{"compound": "MnTaO3", "space_group": "R-3, rhombohedral", "method": "r²SCAN", "shear modulus G [GPa]": 44, "Young modulus [GPa]": 121}
{"compound": "ordered NaTa0.5Nb0.5O3", "space_group": "R3, rhombohedral", "method": "r²SCAN", "shear modulus G [GPa]": 44, "Young modulus [GPa]": 114}
{"compound": "Al4SiC4", "space_group": "P63mc", "method": "r²SCAN", "shear modulus G [GPa]": 122, "Young modulus [GPa]": 292}
{"compound": "Na5PS4Br2", "space_group": "Amm2, orthorhombic", "method": "r2SCAN+rVV10", "shear modulus G [GPa]": 7, "Young modulus [GPa]": 20}
{"compound": "NaLa(O2)2", "space_group": "P-1, triclinic", "method": "r²SCAN", "shear modulus G [GPa]": 38, "Young modulus [GPa]": 99}
{"compound": "Er3WN3", "space_group": "P4/nmm, tetragonal", "method": "r²SCAN", "shear modulus G [GPa]": 139, "Young modulus [GPa]": 338}
{"compound": "ordered MgW0.5Mo2.5Se4", "space_group": "P1, triclinic", "method": "r²SCAN", "shear modulus G [GPa]": 35, "Young modulus [GPa]": 89}
{"compound": "Ta13VB4C12", "space_group": "P-3m1, trigonal", "method": "r²SCAN", "shear modulus G [GPa]": 228, "Young modulus [GPa]": 556}